Computed values

r2SCAN gives W substituting for Cu at the (101)[010] symmetric tilt grain boundary in θ-CuAl2 (one solute atom per 0.92 nm²) (remark: not checked against measurements; a lower structure of the clean boundary exists) a Rice-Wang change in the work of separation per solute atom (negative if embrittling) (solute left where the cleavage finds it) of 0.50 eV, a change in the work of separation per area (solute left where the cleavage finds it) of 0.09 J/m² and a free-surface segregation energy from a substitutional site in bulk CuAl2 (negative if bound) (solute left where the cleavage finds it) of 0.37 eV.
transition-state theory on r2SCAN+rVV10 predicts that the reaction HfCp(OMe)3 → C8H13HfO3* + H* (by C-H scission; HfCp(OMe)3 = (cyclopentadienyl)trimethoxohafnium) at a full inhibitor layer of butanethiol (bound by BuSH → C4H9S* + ½ H2; 5.7 per nm²), less one molecule per cell, on bare ruthenium(0001) (lateral cell area 1.57 nm², under 10 Pa of gas) (remark: not checked against measurements; an unconfirmed saddle; assumes that the H is carried off; with estimated vibrations) has a log10 of the net rate per site in s⁻¹, ignoring competing reactions (150 °C) of -12.4, a log10 of the net rate per site in s⁻¹, ignoring competing reactions (250 °C) of -11.2 and a log10 of the net rate per site in s⁻¹, ignoring competing reactions (350 °C) of -10.4.
PBE0-D3(BJ)/SMD//B3LYP-D4 gives the aqueous cleavage of the Si-N bond of Si(NHSiH3)2(OH)-NHSiH3 (a cluster model of silicon nitride) by HF2⁻ with NH4⁺ (3 further explicit waters, etchant at 1 mol/L, its parts already together, associative path) (remark: this method missed its lab check; the change with temperature is unreliable; ωB97M-V's Si-N barriers are far below those from measured etch rates) a log10 of the Eyring rate per bond in s⁻¹ (80 °C, 1 mol/L of preassociated etchant) of 2.4.
ωB97M-V/SMD//B3LYP-D4 with no outer waters gives [Ga(CHN4)(H2O)5]²⁺(aq) (octahedral, singlet, ligand bound by 1 ring N; ligand, in any protonation state: tetrazolate) an intrinsic atomic orbital charge on Ga of 1.38 e, an intrinsic atomic orbital charge on the tetrazolate ligand of -0.58 e, a mean intrinsic atomic orbital charge per water ligand of 0.24 e and an intrinsic atomic orbital charge on the most positive H of 0.457 e.
r2SCAN+rVV10//rev-vdW-DF2 gives Mo(321): cyclo[CH(O)CHCHCHCHCH]* → cyclo[CCHCH(O)CHCHCH]* + H* (remark: not checked against measurements) a reaction energy (each species adsorbed separately) of -0.12 eV.
r2SCAN+rVV10 gives Cl adatom on NH2/H-terminated AlN(10-10) (one NH2 per top Al, one H per top N) (surface concentration 1.08E14 cm-2) (remark: not checked against measurements) an adsorption energy (negative if bound) of -1.70 eV and an adsorption energy (against half a free Cl2 molecule) of -0.39 eV.
B2GP-PLYP-D3(BJ)//ωB97X-D3(BJ) gives dissociative ionization of gaseous NH by electron impact to give N + H⁺ + 2 e⁻ (remark: not checked against measurements) a thermochemical threshold energy at 0 K of 16.92 eV.
RPBE on rescaled r2SCAN geometries gives an isolated 0.42 nm thick (110) slab of ruthenium monoaluminide [No. 221] (2 monolayers) (remark: not checked against measurements) an excess energy over the bulk crystal (0 K) of 0.855 eV/atom and an excess energy per nominal surface area (0 K) of 2.12 J/m².